DFT results

Task: estimate the r2SCAN+U, harmonic result for tetragonal Ac$_2$CuO$_4$ (space group #139).
Answer: softest zone-centre optic mode frequency (r²SCAN+U, negative when imaginary) 100 cm^-1, r2SCAN+U wavenumber of the highest optical mode at Γ excluding the non-analytical term 481 cm^-1, r2SCAN+U frequency of the lowest cell-doubling zone-boundary phonon (imaginary modes listed as negative) 48 cm^-1, wavenumber of the largest imaginary mode at the r²SCAN+U level (written as negative, 0 if absent) 0 cm^-1, phonon ω$_{max}$ (r2SCAN+U) 537 cm^-1 and centroid of the r2SCAN+U phonon DOS 247 cm^-1